Computed values

When Sr5BiNi2O10 (I4/mmm) is calculated with HSE06, the largest absolute integrated magnetization in any Ni atomic sphere is 1.01 Bohr magnetons and the largest absolute integrated magnetization in any O atomic sphere is 0.17 Bohr magnetons.
We ran HSE06 on BaSm2NiO5 (Immm) (remark: 4f moments left out) and found that its largest absolute integrated magnetization in any Ni atomic sphere is 1.64 Bohr magnetons.